Calculated properties

formula  theory  remark  energy to replace one molybdenum atom with hafnium using the elemental solids as reservoirs [eV]  segregation energy E_seg with respect to the same type of site at a depth of 4.4 Å (negative if this site is favoured) [eV]
Hf in place of one Mo atom 2.1 Å below the Mo(110) surface  r2SCAN+rVV10 on rescaled rev-vdW-DF2 geometries  the same calculation in rev-vdW-DF2 missed its lab check on pure metals  -0.44  0.08